First-principles data

When Al2CaF4H2MnNa2O10P2 [P-1] is calculated with r2SCAN+U, the ⟨V_Bader⟩(O) is 14.3 Å³ and the ⟨V_Bader⟩(F) is 13.6 Å³.
We ran r²SCAN on Sc3CoSn [P63/mmc] and found that its ⟨V_Bader⟩(Sc) is 13.3 Å³, its ⟨V_Bader⟩(Co) is 21.3 Å³ and its ⟨V_Bader⟩(Sn) is 43.3 Å³.
When V3MoAl [P-1] is calculated with r²SCAN, the ⟨V_Bader⟩(V) is 12.6 Å³, the ⟨V_Bader⟩(Mo) is 18.0 Å³ and the ⟨V_Bader⟩(Al) is 14.6 Å³.
When C12H12Cl2N2Zn [P21/m] is calculated with r2SCAN+rVV10, the ⟨V_Bader⟩(N) is 13.6 Å³, the ⟨V_Bader⟩(H) is 6.6 Å³, the ⟨V_Bader⟩(Zn) is 11.9 Å³, the ⟨V_Bader⟩(C) is 10.1 Å³ and the ⟨V_Bader⟩(Cl) is 33.8 Å³.
When VCuAu [P4/nmm] is calculated with r²SCAN, the ⟨V_Bader⟩(V) is 12.9 Å³, the ⟨V_Bader⟩(Cu) is 11.6 Å³ and the ⟨V_Bader⟩(Au) is 18.4 Å³.
We ran r2SCAN+rVV10 on Ag3Ba2Bi4In [P-4m2] and found that its ⟨V_Bader⟩(Ba) is 30.1 Å³, its ⟨V_Bader⟩(Ag) is 24.6 Å³, its ⟨V_Bader⟩(In) is 27.1 Å³ and its ⟨V_Bader⟩(Bi) is 35.1 Å³.
When LaMn3O12Ti4 [Im-3] is calculated with r2SCAN+U, the ⟨V_Bader⟩(La) is 16.3 Å³, the ⟨V_Bader⟩(Mn) is 10.5 Å³, the ⟨V_Bader⟩(Ti) is 6.9 Å³ and the ⟨V_Bader⟩(O) is 11.9 Å³.
When LaN6Pa3 [P21/m] is calculated with r²SCAN, the ⟨V_Bader⟩(La) is 19.6 Å³, the ⟨V_Bader⟩(Pa) is 16.3 Å³ and the ⟨V_Bader⟩(N) is 13.9 Å³.
We ran r2SCAN+rVV10 on C14H11Br2N3O2 [P-1] and found that its ⟨V_Bader⟩(C) is 9.8 Å³, its ⟨V_Bader⟩(H) is 6.2 Å³, its ⟨V_Bader⟩(O) is 14.7 Å³, its ⟨V_Bader⟩(N) is 17.6 Å³ and its ⟨V_Bader⟩(Br) is 35.7 Å³.
When C8H15FN6O4S [P-1] is calculated with r2SCAN+rVV10, the ⟨V_Bader⟩(C) is 7.2 Å³, the ⟨V_Bader⟩(H) is 4.1 Å³, the ⟨V_Bader⟩(O) is 17.0 Å³, the ⟨V_Bader⟩(N) is 15.3 Å³, the ⟨V_Bader⟩(S) is 16.7 Å³ and the ⟨V_Bader⟩(F) is 16.6 Å³.
We ran r²SCAN on YBO3 [Pnma] and found that its ⟨V_Bader⟩(Y) is 12.5 Å³, its ⟨V_Bader⟩(B) is 1.5 Å³ and its ⟨V_Bader⟩(O) is 15.3 Å³.
When TeZn [F-43m] is calculated with r2SCAN+rVV10, the ⟨V_Bader⟩(Zn) is 16.8 Å³ and the ⟨V_Bader⟩(Te) is 39.4 Å³.
When C12H10Cl2N2S2 [P21/c] is calculated with r2SCAN+rVV10, the ⟨V_Bader⟩(C) is 10.2 Å³, the ⟨V_Bader⟩(H) is 7.1 Å³, the ⟨V_Bader⟩(N) is 17.2 Å³, the ⟨V_Bader⟩(S) is 25.2 Å³ and the ⟨V_Bader⟩(Cl) is 28.6 Å³.
When B5Ba2ClO9 [Pnn2] is calculated with r²SCAN, the ⟨V_Bader⟩(Ba) is 24.2 Å³, the ⟨V_Bader⟩(B) is 1.4 Å³, the ⟨V_Bader⟩(O) is 14.6 Å³ and the ⟨V_Bader⟩(Cl) is 33.2 Å³.
We ran r²SCAN on Ca2Ga4Pt5 [Fmmm] and found that its ⟨V_Bader⟩(Ca) is 14.1 Å³, its ⟨V_Bader⟩(Pt) is 24.0 Å³ and its ⟨V_Bader⟩(Ga) is 14.6 Å³.
When BrCl2Cs2IPb [I4mm] is calculated with r2SCAN+rVV10, the ⟨V_Bader⟩(Cs) is 41.2 Å³, the ⟨V_Bader⟩(Pb) is 23.3 Å³, the ⟨V_Bader⟩(I) is 59.5 Å³, the ⟨V_Bader⟩(Br) is 48.8 Å³ and the ⟨V_Bader⟩(Cl) is 33.1 Å³.
When MgZn4Ga4 [I4/mmm] is calculated with r²SCAN, the ⟨V_Bader⟩(Mg) is 6.2 Å³, the ⟨V_Bader⟩(Zn) is 15.8 Å³ and the ⟨V_Bader⟩(Ga) is 19.3 Å³.
When NiP2Ti [P4/nmm] is calculated with r²SCAN, the ⟨V_Bader⟩(Ti) is 9.4 Å³, the ⟨V_Bader⟩(Ni) is 10.2 Å³ and the ⟨V_Bader⟩(P) is 16.2 Å³.
When AsSiTe2Zr2 [P-4m2] is calculated with r2SCAN+rVV10, the ⟨V_Bader⟩(Zr) is 14.7 Å³, the ⟨V_Bader⟩(Si) is 18.0 Å³, the ⟨V_Bader⟩(As) is 20.9 Å³ and the ⟨V_Bader⟩(Te) is 35.8 Å³.
We ran r2SCAN+rVV10 on Fr4TlBr5 [I4] and found that its ⟨V_Bader⟩(Fr) is 45.8 Å³, its ⟨V_Bader⟩(Tl) is 36.9 Å³ and its ⟨V_Bader⟩(Br) is 46.5 Å³.
We ran r2SCAN+rVV10 on As3K5Sn [P21/c] and found that its ⟨V_Bader⟩(K) is 23.8 Å³, its ⟨V_Bader⟩(Sn) is 25.1 Å³ and its ⟨V_Bader⟩(As) is 47.2 Å³.
We ran r²SCAN on AsNb2Ru2Sb [Pm] and found that its ⟨V_Bader⟩(Nb) is 15.0 Å³, its ⟨V_Bader⟩(Ru) is 19.1 Å³, its ⟨V_Bader⟩(Sb) is 22.5 Å³ and its ⟨V_Bader⟩(As) is 20.1 Å³.
We ran r²SCAN on FePt3 [Pmmn] and found that its ⟨V_Bader⟩(Fe) is 9.6 Å³ and its ⟨V_Bader⟩(Pt) is 16.4 Å³.
When MgZr4O9 [C2/m] is calculated with r²SCAN, the ⟨V_Bader⟩(Mg) is 5.4 Å³, the ⟨V_Bader⟩(Zr) is 10.0 Å³ and the ⟨V_Bader⟩(O) is 13.3 Å³.
When GaIr2Sn3Sr2 [Cm] is calculated with r²SCAN, the ⟨V_Bader⟩(Sr) is 19.3 Å³, the ⟨V_Bader⟩(Ir) is 26.6 Å³, the ⟨V_Bader⟩(Ga) is 19.3 Å³ and the ⟨V_Bader⟩(Sn) is 26.0 Å³.
We ran r²SCAN on Ac3Mg2O9Ta [P-3m1] and found that its ⟨V_Bader⟩(Mg) is 4.2 Å³, its ⟨V_Bader⟩(Ac) is 20.7 Å³, its ⟨V_Bader⟩(Ta) is 8.5 Å³ and its ⟨V_Bader⟩(O) is 13.0 Å³.
When CaGeSiO5 [C2/c] is calculated with r²SCAN, the ⟨V_Bader⟩(Ca) is 11.4 Å³, the ⟨V_Bader⟩(Ge) is 6.0 Å³, the ⟨V_Bader⟩(Si) is 2.8 Å³ and the ⟨V_Bader⟩(O) is 13.3 Å³.
We ran r²SCAN on Ga2Ta2Y [I4/mmm] and found that its ⟨V_Bader⟩(Y) is 15.9 Å³, its ⟨V_Bader⟩(Ta) is 19.6 Å³ and its ⟨V_Bader⟩(Ga) is 21.4 Å³.
We ran r²SCAN on NiSb2U [P4/nmm] and found that its ⟨V_Bader⟩(U) is 21.7 Å³, its ⟨V_Bader⟩(Ni) is 13.8 Å³ and its ⟨V_Bader⟩(Sb) is 26.9 Å³.
When CeNa3Pu3S8 [R-3m] is calculated with r2SCAN+rVV10, the ⟨V_Bader⟩(Na) is 9.4 Å³, the ⟨V_Bader⟩(Ce) is 18.3 Å³, the ⟨V_Bader⟩(Pu) is 20.4 Å³ and the ⟨V_Bader⟩(S) is 32.9 Å³.
We ran r²SCAN on BiGa2In6 [C2/m] and found that its ⟨V_Bader⟩(In) is 26.2 Å³, its ⟨V_Bader⟩(Ga) is 21.6 Å³ and its ⟨V_Bader⟩(Bi) is 32.6 Å³.
We ran r²SCAN on Ge2Sb2TaTi [P4mm] and found that its ⟨V_Bader⟩(Ti) is 10.9 Å³, its ⟨V_Bader⟩(Ta) is 15.6 Å³, its ⟨V_Bader⟩(Ge) is 18.3 Å³ and its ⟨V_Bader⟩(Sb) is 25.1 Å³.